First-principles data

With r2SCAN+rVV10, we obtain for KTi3Bi5 [P6/mmm, no. 191] a volume of 29.2 Å3/atom.

With r2SCAN meta-GGA, we obtain for Sr2Rh5B4 [Fmmm, no. 69] a magnetization M of 0.00 μ_B/atom.

Calculations on YTiSi [P4/nmm] with r2SCAN+rVV10 yield a ΔEf of -0.75 eV atom⁻¹.

With r2SCAN meta-GGA, we obtain for BaMg3Hg2 [P6/mmm, no. 191] a room-temperature resistivity of 22.8 μΩ-cm.